Computed values

r2SCAN molecular dynamics run on InGaZnO4, recoiling O atom, layered, Ga/Zn-ordered structure, axes b < a < c, bonded to 1 Ga and 3 In, 182-atom cell at 0 K, kicked about 3° off [100], 62° from pointing at a bonded neighbour, on a line that passes 0.9 Å from the In atom 3.9 Å ahead, one trajectory after a recoil of 14.3 eV (remark: may be off, as a trajectory didn't conserve energy well) finished: time to peak potential energy = 125.8 fs, recoil atom displacement at peak potential energy = 3.79 Å, Ga–Ga distance of closest approach in the simulation cell = 2.96 Å, closest approach between any gallium atom and any indium atom in the cell = 3.25 Å, closest approach between any gallium atom and any oxygen atom in the cell = 1.69 Å, closest approach between any gallium atom and any zinc atom in the cell = 2.87 Å
HSE06 run on antiferrodistortive strontium titanium oxide, cobalt-on-titanium substitution, charge -1, spin 2, about C1 symmetry, nucleus: O with 1 Ti at 1.87 Å, 1 Co at 2.02 Å and 2 Sr at 2.66 to 2.67 Å, 2.02 Å from the atom with the most spin (remark: the ground state is unsure; some of the distortion may be the host's own) finished: ¹⁷O principal hyperfine coupling constant (smallest in magnitude) = -11.9 MHz, ¹⁷O A-tensor eigenvalue of intermediate magnitude = -12.0 MHz, principal component of A(¹⁷O) with the largest absolute value = -19.7 MHz, A_iso^core(¹⁷O) = 3.56 MHz
RPBE on r2SCAN geometries run on vanadium aluminum carbide (V₂AlC) (P6₃/mmc), rhenium diffusion by exchange with a vacancy, on the Al sublattice, in a pair with one Al vacancy (remark: the same calculation in r2SCAN missed its lab check; diffusion in real samples may be far faster) finished: diffusion activation energy at the equilibrium vacancy concentration, bulk Al reference = 4.04 eV
G₀W₀@r2SCAN + r2SCAN+rVV10 relaxation energies run on aluminum antimonide (AlSb) (F4̄3m), platinum interstitial defect (remark: a lower state may be missing; spin-orbit coupling matters here, and is left out; less sure for a partly filled d or f shell; a charge may not be stable; not converged with the cell's size; not checked against measurements) finished: ε(0/2−) − E_v = 1.58 eV
HSE06 ΔSCF on r2SCAN+rVV10 geometries run on F-covered Si(100)-p(2×1) with all dimers doubly occupied (one F per dimer Si), N atom (in C6H16NSi; bonded to 2 C and Si) of reacted SiH3(NiPr2) (split into C6H16FNSi (with F from the slab, with no bond to the surface) and H (on Si)), adsorbed at a surface density of 0.85 × 10¹⁴ per cm² (remark: not checked against measurements; other products may be lower) finished: ΔE_B(N 1s) relative to gaseous SiH₃(NiPr₂) (reference N bound to 2 C and Si) = 0.16 eV
HSE06 run on HfO2 (P42/nmc), Gd on Hf's site finished: gadolinium displacement from the lattice site in the +1 charge state = 0.10 Å
HSE06 run on wurtzite GaN (P63mc), Al on Ga's site next to Mn on Ga's site, charge -1, spin 5/2, about C1 symmetry, nucleus: Ga with 4 N at 1.91 to 1.96 Å, 3.18 Å from the atom with the most spin (remark: the isotropic part lacks core polarization) finished: Fermi contact term for ⁶⁹Ga = 8.20 MHz, axial hyperfine coupling constant b of ⁶⁹Ga (with A∥ = a + 2b) = 0.62 MHz
r2SCAN+rVV10 run on clean, distorted cubic TaN(100) surface, C atom (bonded to H, N and 2 C; one of 2 alike) of intact adsorbed SiH3(NiPr2), adsorbed at a surface density of 0.65 × 10¹⁴ per cm² (remark: the thin slab distorts; the surface is metastable, as it has a lower form; at best metastable, as a reacted form is lower) finished: interatomic distance between bonded C and H atoms = 1.09 Å, interatomic distance between bonded C and N atoms = 1.49 Å, smallest bonded C–C distance = 1.52 Å, longest C-C bond distance = 1.53 Å, vertical distance above the highest heavy atom of the adsorbate-free surface = 2.9 Å
HISS run on C on Si's site with added F near the interface of nitrided SiO2 on the polar faces of 4H-SiC, 0.7 Å into the 4H-SiC from interface 1, the Si face, (0001), of 4H-SiC against nitrided SiO2 (remark: one site in one model; shallow levels aren't counted) finished: q(E_F = E_VBM), 4H-SiC = 1 e, stable defect charge in the n-type limit (E_F = E_CBM) of 4H-SiC = -1 e
r2SCAN+rVV10//rev-vdW-DF2 run on COOH adsorbed on Ir(211) precovered with 1.6 hfac per nm², 1.82 nm² cell, hfac: hexafluoroacetylacetonate (remark: the same calculation in rev-vdW-DF2 missed its lab check on clean surfaces; the clean surface's cell may differ in width) finished: coverage-induced change in adsorption energy from the clean surface (positive if weaker) = -0.15 eV
PBE0-D3(BJ)/SMD//B3LYP-D4 run on aqueous reaction Br2 + Si2H6 → SiH3Br + SiH3Br, solutes in molecular (undissociated) form, 1 M in pure water, implicit solvation only (remark: checked against only a few measurements) finished: ΔG at 25 °C = -262.4 kJ mol⁻¹
r2SCAN+rVV10 run on one Ne atom on free-standing monolayer 1H-MoS₂ with two S vacancies, one in each face and as close as they can be, at the penetration transition state (remark: bonds of the sheet break open) finished: harmonic wavenumber ν̃ of the highest-frequency guest mode (rigid membrane) = 362 1/cm, 2nd largest harmonic wavenumber from the guest-only partial Hessian (sheet frozen) = 270 1/cm, wavenumber of the imaginary mode along the path with the sheet atoms held in place = 224 1/cm
harmonic transition-state theory on optB88-vdW//rev-vdW-DF2 run on bond cleavage in SiH₂I₂* yielding SiH₂I* and I* on the Co/Si-terminated (100) facet of CoSi decorated with Si adatoms at 13.7 nm⁻², 1.17 nm² surface supercell (remark: the same calculation in rev-vdW-DF2 missed its lab check on clean surfaces' barriers) finished: log10(k_f/s⁻¹) at 200 °C = 8.6, log10(k_f/s⁻¹) at 300 °C = 9.2, log10(k_f/s⁻¹) at 400 °C = 9.6, common logarithm of the rate constant of the back reaction in s⁻¹ per site, at 300 °C and unit coverages = -1.7, log10 of the probability of reaction per surface impingement from the gas at 300 °C = -1.7
r2SCAN+rVV10 run on a-Al₂O₃ (7.2 OH/nm²), O atom (in H2O; bonded to 2 H, and to Al of the surface; donating 2 H bonds to O) of reacted OH (turned into H2O (with H from the slab, on Al)), adsorbed at a surface density of 0.90 × 10¹⁴ per cm² (remark: one small patch, and a learned potential made the glass; the surface is metastable, as it has a lower form; other products may be lower) finished: smallest bonded O–H distance = 0.97 Å, largest bonded O–H distance = 0.99 Å, O–Al(surf) bond length = 2.12 Å, H-to-acceptor separation in the shortest hydrogen bond donated to oxygen = 1.71 Å, vertical distance above the highest heavy atom of the adsorbate-free surface = -1.6 Å
ωB97M-V/SMD//B3LYP-D4 run on third transition state (TS3) on the pathway in which NH₂O⁻ attacks GeH₂(OH)-SiH₃ (a cluster representing SiGe) in water and cleaves its Ge–Si bond, 3 further explicit waters, etchant at 1 mol/L, associative path; at this point: H transfer finished: IAO-derived charge of the germanium center = 1.14 e, leaving-silicon IAO charge = -0.03 e
rev-vdW-DF2 run on H adatom on Cl-precovered, Al-terminated Al₃Ti(110) (10.0 Cl/nm²), 1.4 nm² surface supercell (remark: this method missed its lab check on clean surfaces; the surface itself rearranges; an adsorbed state may be short-lived; the layer has a lower arrangement that the search missed; may include a further rebuilding of the surface) finished: ΔE_f (vs. H₂(g)) = -0.43 eV, coverage-induced change in adsorption energy from the clean surface (positive if weaker) = -0.28 eV
r2SCAN with a full core hole run on amorphous In-Ga oxide (In:Ga = 2:1), O atom (neighbours Ga at 1.98 Å (which has 5 O), In at 2.11 Å (6 O), In at 2.16 Å (6 O), In at 2.19 Å (6 O)), defect-free, quenched sample 5, 1 eV broadening, energy scale calibrated to ZnO's measured peak (remark: such values missed their lab check; a learned potential made the glass) finished: E_onset (O K-edge, σ = 0.25 Mb) = 532.33 eV, centroid energy of the O K-edge absorption spectrum between 528 and 548 eV = 538.51 eV, photon energy of the 1st of 3 absorption maxima at the oxygen K edge = 534.2 eV, position of the 2nd of 3 oxygen K-edge absorption peaks = 538.4 eV, oxygen K-edge NEXAFS peak position (3rd peak out of 3) = 540.3 eV
r²SCAN run on zinc blende gallium(III) arsenide (F4̄3m), oxygen-on-arsenic substitution next to a silicon-on-arsenic substitution, charge 0, Cs symmetry, local vibrational mode: the 4th highest of 6 finished: mode kinetic energy fraction on the defect O = 0.92, mode KE fraction on one Ga at 2.03 Å from defect O (higher of 2 values) = 0.02, lesser of the fractional contributions to the mode kinetic energy from the 2 Ga neighbours 2.03 Å away from the O of the defect = 0.02, angular deviation from ⟨110⟩ of the motion of the oxygen atom in the defect = 1 degrees
HSE06 run on wurtzite zinc(II) oxide (P6₃mc), potassium-on-zinc substitution, net charge -1 e finished: on-site spring constant k_min of potassium in the most compliant direction = 6.9 eV/Å², on-site force constant of K along the intermediate principal axis = 7.3 eV/Å², on-site force constant of K along the stiffest direction = 7.3 eV/Å²
PBEsol run on single Co atom adsorbed on Pt(111) at a biaxial strain of −1.5% (remark: the same calculation in r2SCAN+rVV10 missed its lab check on metal adatoms) finished: atomic adsorption energy with respect to the isolated atom (negative means binding) = -4.387 eV
HSE06 run on rutile stannic oxide, scandium-on-tin substitution, most stable configuration of each charge state (remark: the supercell may bias an open shell's anisotropy; not checked against measurements) finished: ΔE_form at ε_vol = -1.5% (hydrostatic), q = +1, E_F at VBM = 81 meV, ΔE_form at ε_vol = +1.5% (hydrostatic), q = +1, E_F at VBM = -84 meV, ΔE_form (-2% biaxial strain, (001) plane, q = +1, E_F at VBM) = 122 meV, ΔE_form (+2% biaxial strain, (001) plane, q = +1, E_F at VBM) = -142 meV, change in defect formation energy at -1% strain under uniaxial stress along [100], charge state +1, Fermi level at the VBM = 8 meV, change in defect formation energy at +1% strain under uniaxial stress along [100], charge state +1, Fermi level at the VBM = -17 meV
r2SCAN with semicore states run on amorphous Ga2O3, Ga atom (bonded to 4 O at 1.79 to 1.93 Å) (the higher in coupling of 2 such), defect-free, quenched sample 6 (remark: such values missed their lab check; a learned potential made the glass) finished: ⁷¹Ga quadrupole coupling constant (C_Q) = 23.0 MHz
LAK on r2SCAN geometries run on indium zinc oxide (amorphous, 1 In per 2 Zn), O atom (bonded to 1 In and 3 Zn at 1.94 to 2.15 Å), defect-free, melt-quenched sample 3 (remark: such values missed their lab check; a learned potential made the glass) finished: C_Q(¹⁷O) = -2.18 MHz
r2SCAN+rVV10 run on a-MgSiO₃, one H2O molecule, at one cell's bottleneck, in a ring of 2 Mg, 5 Si and 7 O atoms, centred 1.65 Å from the nearest atom of the undisturbed glass, closest contact H to O 1.65 Å, at the transition state (remark: a learned potential made the glass; for the intact gas, which may also react with the glass; a lower path may be missing) finished: ω_harm of the guest (highest mode, fixed host) = 3480 1/cm, rigid-host harmonic frequency ω of guest mode 2 (in descending order of frequency) = 2970 1/cm, harmonic wavenumber ν̃ of the 3rd highest guest mode in a rigid glass matrix = 1670 1/cm, 4th highest harmonic frequency of the guest (host atoms fixed) = 960 1/cm, 5th highest harmonic frequency of the guest (host atoms fixed) = 890 1/cm, 6th highest harmonic frequency of the guest (host atoms fixed) = 740 1/cm
LAK on r2SCAN geometries run on indium zinc oxide (amorphous, 1 In per 5 Zn), Zn atom (bonded to 4 O at 1.91 to 2.03 Å) (the 3rd highest in coupling of 3 such), defect-free, melt-quenched sample 4 (remark: such values missed their lab check; a learned potential made the glass) finished: QCC C_Q for Zn-67 = -19.3 MHz
LAK on r2SCAN geometries run on amorphous oxide with a metal composition of In:Ga:Zn = 5:1:3, O atom (bonded to 3 In and 1 Zn; 3.70 Å from the defect) at an O vacancy holding one H (charge -1; as H on metal; the missing O was bonded to 4 In; nearest metals In at 1.8 Å, In at 1.9 Å, In at 2.1 Å, In at 2.8 Å and Ga at 3.7 Å) (remark: such values missed their lab check; a learned potential made the glass; it may ionize in a larger cell; metals trap two of the electrons, and in HSE06 such forms are almost never as stable as charge +1) finished: C_Q(¹⁷O) = -0.88 MHz
r2SCAN ΔSCF on r2SCAN+rVV10 geometries run on H/Si₀.₅Ge₀.₅(100)-(2×1) with two H per dimer, one on each atom, Cl atom (in Cl3Ga; bonded to Ga; one of 2 alike) of reacted GaCl3 (inserted into a surface Ge-Si bond), adsorbed at a surface density of 0.82 × 10¹⁴ per cm² (remark: its lab check passed, but had no case like this; one random arrangement of the alloy; other products may be lower) finished: BE(Cl 2p3/2) relative to E_vac of the surface prior to adsorption (single-line experimental calibration) = 203.15 eV
LAK on r2SCAN geometries run on gallium zinc oxide (amorphous, 2 Ga per 1 Zn), O atom (bonded to 2 Ga and 1 Zn at 1.80 to 1.95 Å), defect-free, melt-quenched sample 4 (remark: such values missed their lab check; a learned potential made the glass) finished: C_Q(¹⁷O) = 5.32 MHz
r²SCAN run on gallium zinc oxide (amorphous, 5 Ga per 1 Zn), Ga atom (bonded to 4 O; 3.11 Å from the defect) at interstitial H (charge -1; as a hydroxyl; nearest metals Ga at 2.3 Å, Zn at 2.4 Å, Ga at 2.6 Å, Ga at 3.1 Å and Zn at 3.2 Å) (remark: such values missed their lab check; a learned potential made the glass; metals trap two of the electrons) finished: ⁷¹Ga quadrupole coupling constant (C_Q) = 12.6 MHz, asymmetry parameter of the nuclear quadrupole interaction = 0.38
HSE06 run on cubic Y2O3 (Ia-3), Ca on Y's site next to N on O's site, charge +1, spin 1/2, on the Y site with 6 O at a mean 2.28 Å, about C1 symmetry, nucleus: Ca with 5 O at 2.27 to 2.33 Å and 1 N at 2.36 Å, part of the defect, 2.36 Å from the atom with the most spin finished: ⁴³Ca quadrupolar coupling constant C_Q = -2.38 MHz, nuclear quadrupole coupling asymmetry η = 0.62, local spin population from Voronoi analysis = 0.016 electrons, integrated s spin density inside the atomic PAW sphere = -0.001 electrons, p-projected spin magnetization within the atom's PAW sphere = 0.002 electrons, integrated d spin density inside the atomic PAW sphere = 0.009 electrons
r²SCAN run on NiSi (Pnma), N-O pair (N off-centre on a vacant Ni site and O off-centre on a vacant Ni site), MnP type structure, 96-site supercell, 2.45 Å apart, on lattice sites 2.65 Å apart, sharing 1 host neighbour, N beside 4 Si, O beside 3 Si finished: V_rel(pair) − ΣV_rel(isolated defects) = -3.2 Å^3, maximum displacement d_max of the host atoms = 1.14 Å, q_Bader(N) = -2.38 e, d_min(N-Si) = 1.83 Å, displacement of N from the ideal lattice site = 1.00 Å, q_Bader(O) = -1.70 e
HSE06 run on amorphous SiO2 on amorphous InGaZnO4, O atom (bonded to 1 N at 1.26 Å and 1 Zn at 2.10 Å with an angle of 108°; bonded to the added N; 1.7 Å into the amorphous InGaZnO4 from the interface) at an O vacancy with added N (charge +5; 0.9 Å into the amorphous InGaZnO4 from the interface) in a stack (remark: one small model of the interface; includes a wider rearrangement of the stack; an unsure alignment; atoms move off their sites) finished: q_O (IAO, ground state) = -0.48 e